{"compound": "orthorhombic Fe2OF3", "space_group": "Amm2, no. 38", "method": "r2SCAN+U and HSE06", "static dielectric constant": 11}
{"compound": "tetragonal CdIn4I6", "space_group": "P4/mnc, no. 128", "method": "r2SCAN+rVV10", "rms displacement along one axis at 0 K (Cd) [Å]": 0.050, "rms displacement along one axis at 0 K (In) [Å]": 0.062, "rms displacement along one axis at 0 K (I) [Å]": 0.048}
{"compound": "monoclinic Ba3Zn2P4", "space_group": "C2/m, no. 12", "system": "T = 300 K", "method": "r2SCAN+rVV10", "lattice thermal conductivity within one 100 nm grain (a) [W/(m K)]": 1.4, "lattice thermal conductivity within one 100 nm grain (b) [W/(m K)]": 2.1, "lattice thermal conductivity within one 100 nm grain (c) [W/(m K)]": 1.3}
{"compound": "Zr6CuBi2", "space_group": "P-62m", "method": "r²SCAN", "resistivity at 300 K (a) [μΩ cm]": 140, "resistivity at 300 K (c) [μΩ cm]": 29}
{"compound": "hexagonal indium manganite", "space_group": "P6_3/mmc, no. 194", "method": "r2SCAN+U", "remark": "In frozen waves, with the same functional and other k-points, the mode nearest to the one at 305 cm⁻¹ lies at 318, so that frequency is doubtful", "highest mode slope [cm-1/GPa]": 5.8, "highest mode Gruneisen parameter": 1.52, "least Gruneisen parameter of modes from 50 cm-1": 0.5, "bulk modulus [GPa]": 189}
{"compound": "trigonal CaMg2Bi2", "space_group": "P-3m1, no. 164", "system": "holes in the valence band", "method": "HSE06 with spin–orbit coupling", "highest power factor over relaxation time (300 K) [×10¹⁰ W/(m K² s)]": 3.1, "highest power factor over relaxation time (600 K) [×10¹⁰ W/(m K² s)]": 10, "highest power factor over relaxation time (900 K) [×10¹⁰ W/(m K² s)]": 19}
{"compound": "ZnBe2Se3", "space_group": "Cc", "method": "r²SCAN", "remark": "signs depend on the cell's orientation", "Pockels coefficient (r33) [pm/V]": -0.60, "Pockels coefficient (r21) [pm/V]": -0.50, "Pockels coefficient (r62) [pm/V]": -0.45, "Pockels coefficient (r11) [pm/V]": 0.44, "Pockels coefficient (r51) [pm/V]": 0.36, "Pockels coefficient (r23) [pm/V]": 0.32}
{"compound": "cubic ordered Mg0.25Cd0.75Te", "space_group": "P-43m, no. 215", "system": "electron carriers", "method": "PBEsol on HSE06 bands with spin–orbit coupling", "highest phonon energy [meV]": 32}
{"compound": "rhombohedral Y6IrO12", "space_group": "R-3, no. 148", "method": "PBEsol+U", "remark": "without LO-TO splitting", "highest zone-center phonon frequency [cm-1]": 695}
{"compound": "BaSr2Si3O9", "space_group": "P-1", "method": "r²SCAN", "rms displacement along one axis at 298 K (Ba) [Å]": 0.108, "rms displacement along one axis at 298 K (Sr) [Å]": 0.089, "rms displacement along one axis at 298 K (Si) [Å]": 0.077, "rms displacement along one axis at 298 K (O) [Å]": 0.098}
{"compound": "BaAg2O4", "space_group": "I41/a", "system": "holes", "method": "r2SCAN with spin–orbit coupling", "remark": "The undoped crystal's own electrons and holes change the coefficient by 10 μV/K or more up to 10¹⁹ per cm³ at 900 K, and the second set's often at heavier doping and lower temperature too. Those values hang on the gap, and on giving electrons and holes the same relaxation time. r2SCAN usually makes a gap too narrow. HSE06 gives these bands a gap of 2.45 eV; The holes are so heavy that they may hop rather than move in bands, which the calculation assumes", "highest power factor over relaxation time (300 K) [×10¹⁰ W/(m K² s)]": 17, "highest power factor over relaxation time (600 K) [×10¹⁰ W/(m K² s)]": 21, "highest power factor over relaxation time (900 K) [×10¹⁰ W/(m K² s)]": 23}
{"compound": "monoclinic BaLaAgO3", "space_group": "P2_1/m, no. 11", "system": "holes in the valence band", "method": "HSE06 with spin–orbit coupling", "Seebeck coefficient at 900 K (doping 1e+18 per cm³) [μV/K]": 836, "Seebeck coefficient at 900 K (doping 1e+19 per cm³) [μV/K]": 638, "Seebeck coefficient at 900 K (doping 1e+20 per cm³) [μV/K]": 439, "Seebeck coefficient at 900 K (doping 1e+21 per cm³) [μV/K]": 240}